Computed values

formula & symmetry & system & functional & remark & result \\
\hline
ThMn$_4$Al$_8$ intermetallic & #139 & - & r2SCAN + spin-orbit coupling & - & m$_{orb}$(Mn) for M ∥ c 0.027 μ_B; μ$_{orb}$ of Mn (spins ∥ a) 0.013 μ_B \\
V$_3$CrGa$_2$N$_2$ (vanadium chromium gallium nitride) & #156 & - & r2SCAN + spin-orbit coupling & - & Cr orbital moment for magnetization along [243] -0.016 μ_B; μ$_{orb}$ of Cr (spins ∥ a) -0.015 μ_B \\
AlV$_3$O$_9$ (aluminum vanadium oxide) & #15 & $\mathrm{Mn_{V}}$, Wyckoff position 4e at (0, 0.49, 0.25) & r2SCAN with HSE06 band edges & further charges may be stable & E$_{ZPL}$ (electron capture, initial charge +1) 2.56 eV; relaxation energy E$_{rel}$ (electron capture, initial charge +1) 0.64 eV; mean phonon energy E$_{ph}$ for capture of an electron by the +1 charge state 97 meV; E$_{em}$ (radiative e⁻ capture, initial charge +1) 1.92 eV; photoluminescence linewidth at 300 K for recombination of a conduction-band electron with the defect in charge state +1 0.60 eV \\
SmAuSn intermetallic & #186 & - & r2SCAN meta-GGA & - & electric field gradient V$_{zz}$ at Au 5.70 ×10²¹ V/m²; Au quadrupolar asymmetry parameter η$_Q$ 0.00; size of the Au NMR quadrupolar coupling C$_Q$ 75.4 MHz; Au NQR frequency ν$_{NQR}$ (highest line) 37.7 MHz \\
NiPd3Cu4 & Immm & - & r2SCAN + spin-orbit coupling & - & magnetocrystalline anisotropy constant 0.0084 MJ/m³; magnetic anisotropy energy (MAE) 0.0053 meV per magnetic atom \\
Fd-3m Si(111) on P63/mmc InGaO3(0001) & - & - & r2SCAN+rVV10 & - & interface separation energy 2.06 J/m²; interfacial dipole energy 0.10 eV \\
Sc$_3$RhPt$_2$Ga$_3$ intermetallic & #189 & - & r2SCAN meta-GGA & - & electric field gradient V$_{zz}$ at Pt 42.5 ×10²¹ V/m²; Pt quadrupolar asymmetry parameter η$_Q$ 0.00 \\
Ag2ZnSiO4 & I-4 & neutral Si vacancy, Si-rich & r2SCAN meta-GGA & ends as Ag on Si's site, 4.1 Å from a vacancy of Ag & change in total magnetic moment 2 μ_B \\
VRhPdCu & P4mm & - & r2SCAN + spin-orbit coupling & - & magnetocrystalline anisotropy constant 1.50 MJ/m³; magnetic anisotropy energy (MAE) 0.51 meV per magnetic atom \\
BaRuV2O8 & C2/m, monoclinic & - & r2SCAN meta-GGA & - & magnetic moment 0.17 Bohr magnetons per atom \\
Y$_2$NiIr$_2$ intermetallic & #71 & - & r2SCAN meta-GGA & - & electric field gradient V$_{zz}$ at Ir -33.2 ×10²¹ V/m²; Ir quadrupolar asymmetry parameter η$_Q$ 0.92; size of the Ir NMR quadrupolar coupling C$_Q$ 655 MHz; Ir NQR frequency ν$_{NQR}$ (highest line) 371 MHz \\
Ge1 Mn4 S8 & #166 & - & r2SCAN + spin-orbit coupling & - & magnetocrystalline anisotropy constant -0.090 MJ/m³; magnetic anisotropy energy (MAE) -0.035 meV per magnetic atom \\
Ni$_2$RhS$_4$ (nickel rhodium sulfide) & #74 & - & r2SCAN + spin-orbit coupling & - & orbital magnetic moment of rhodium with spins along the b axis 0.003 μ_B; μ$_{orb}$ of Rh (spins ∥ a) 0.003 μ_B \\
MoMnAlC (molybdenum manganese aluminum carbide) & #164 & - & r2SCAN + spin-orbit coupling & - & m$_{orb}$(Mn) for M ∥ c 0.021 μ_B; μ$_{orb}$ of Mn (spins ∥ a) 0.018 μ_B \\
ordered LaGe$_{0.25}$Si$_{0.75}$ & #8 & - & r2SCAN meta-GGA & - & resistivity × MFP, worst axis 30.0 ×10⁻¹⁶ Ω m² \\
tetragonal Rb$_2$CaH$_4$(001)/tetragonal PbClF(001) interface & - & - & r2SCAN+rVV10 with HSE06 band edges & this method missed its lab check & conduction band offset ΔE$_c$ (positive if lower in PbClF) 3.31 eV \\
Sc3IrCu2Al3 & P-62m & 193Ir Mössbauer spectrum & r2SCAN meta-GGA & - & electric quadrupole splitting at the iridium nucleus -2.74 mm/s; electric field gradient V$_{zz}$ at Ir -17.8 ×10²¹ V/m²; Ir quadrupolar asymmetry parameter η$_Q$ 0.00 \\
Ti$_2$FeRhSb$_2$ (titanium iron rhodium antimonide) & #160 & - & r2SCAN + spin-orbit coupling & - & m$_{orb}$(Fe) for M ∥ c 0.056 μ_B; μ$_{orb}$ of Fe (spins ∥ a) 0.053 μ_B \\
Ca2PtGe3 & Cm & - & r2SCAN meta-GGA & - & electric field gradient V$_{zz}$ at Pt -6.93 ×10²¹ V/m²; Pt quadrupolar asymmetry parameter η$_Q$ 0.87 \\
Ag1 Au2 Ge1 Se4 & #23 & - & r2SCAN+rVV10 & - & electric field gradient V$_{zz}$ at Ag -1.09 ×10²¹ V/m²; Ag quadrupolar asymmetry parameter η$_Q$ 0.15; electric field gradient V$_{zz}$ at Au -36.6 ×10²¹ V/m²; Au quadrupolar asymmetry parameter η$_Q$ 0.01; size of the Au NMR quadrupolar coupling C$_Q$ 484 MHz; Au NQR frequency ν$_{NQR}$ (highest line) 242 MHz \\
Cr3Mn & P4/mmm & - & r2SCAN meta-GGA & may be wrong, to judge by measurements & spin-wave stiffness 9090 meV Å²; exchange stiffness constant A$_{ex}$ 57 pJ/m \\
CaBi$_2$O$_4$ (calcium bismuth oxide) & #15 & free carriers (electrons) & r2SCAN + spin-orbit coupling & - & maximum PF/τ at 600 K 14 ×10¹⁰ W/(m K² s); maximum PF/τ at 900 K 15 ×10¹⁰ W/(m K² s) \\
c-Zr$_3$N$_4$ & #220 & $\mathrm{Nb_{Zr}}$, equilibrated with the crystal's decomposition phases & r2SCAN with HSE06 band edges & - & defect formation energy with E$_F$ halfway between the VBM and CBM 0.09 eV \\
PdP$_2$ (palladium phosphide) & #15 & - & r2SCAN meta-GGA & - & polaron effective mass m$_p$* (holes) 0.73 m_0 \\
ordered Sn$_{0.5}$Ge$_{0.5}$Te & #62 & holes & HSE06 + spin-orbit coupling & - & absolute Seebeck coefficient S(T = 900 K) at doping level N = 1e+18 cm⁻³ -104 uV/K; absolute Seebeck coefficient S(T = 900 K) at doping level N = 1e+19 cm⁻³ 137 uV/K; absolute Seebeck coefficient S(T = 900 K) at doping level N = 1e+20 cm⁻³ 239 uV/K; absolute Seebeck coefficient S(T = 900 K) at doping level N = 1e+21 cm⁻³ 84 uV/K \\
HfTi$_5$N$_5$ (hafnium titanium nitride) & #12 & $\mathrm{Va_{Hf}}^{×}$, hafnium-rich environment & r2SCAN meta-GGA & ends as Ti on Hf's site beside a vacancy of Ti & E$_f$ 2.43 eV \\
TiIrZnAl intermetallic & #216 & - & GW (G0W0@r2SCAN) & - & theoretical VBM–CBM gap 0.46 eV \\
Cs$_3$Rh$_2$O$_6$ (cesium rhodium oxide) & #148 & - & r2SCAN meta-GGA & - & mean-field critical temperature 796 K \\
Ba3 O26 Si4 Ta6 & #189 & at T = 600 K & r2SCAN meta-GGA & - & lattice component of thermal conductivity (κ$_l$) 1.8 W m⁻¹ K⁻¹; isotopically pure lattice thermal conductivity 1.9 W m⁻¹ K⁻¹; lattice thermal conductivity at a crystallite size of 100 nm 1.7 W m⁻¹ K⁻¹; lattice component of thermal diffusivity 0.69 mm²/s; heat-capacity-weighted anharmonic linewidth (% of frequency) 6.0; cubic-to-harmonic force ratio in percent at classical thermal displacements 19 \\
Cu3 Ir1 La6 O16 Sr2 & #12 & - & r2SCAN meta-GGA & - & Ir-projected spin moment magnitude from a calculation with spin-orbit coupling 0.35 μ_B; net spin moment μ$_S$ from a spin-orbit calculation 1.67 μB per formula unit \\
Sr$_2$YReO$_6$ double perovskite & - & - & HSE06 hybrid DFT & - & theoretical VBM–CBM gap 1.54 eV \\
Sn$_{0.75}$Ir$_{0.25}$O$_2$ & #136 & randomly mixed alloy & r2SCAN meta-GGA & - & mean magnitude of m$_s$(Ir) inside atomic spheres 0.46 μ_B \\